Simulation summary

AsAt₃ (space group R-3) (under an applied pressure of 6 GPa) was studied in r2SCAN+D3(BJ), where its volume per atom equals 32.8 Å3/atom.

Within optB88-vdW+U, Zn₂F₃I (space group Cm) is found to have a volume per atom of 21.3 Å3/atom.

Within PBEsol, AgInSn2 (space group Pmm2) is found to have a volume per atom of 23.5 Å3/atom.

Sr₂Ni₂In₅Sn (space group C2) was studied in MACE-MPA-0 (machine-learned potential), where its volume per atom equals 25.2 Å3/atom.

CaCd₂Zn₂Se₅ (space group R3m) was studied in HSE06, where its volume per atom equals 27.7 Å3/atom.

Within LAK, IrGe₂ (space group I4/mcm) is found to have a volume per atom of 16.3 Å3/atom.

RbLiZnS₂ (space group I-4m2) was studied in PBEsol, where its volume per atom equals 20.8 Å3/atom.

InGaP2 (space group P3m1) (at 1.5 GPa) was studied in GFN1-xTB (tight binding), where its volume per atom equals 23.6 Å3/atom.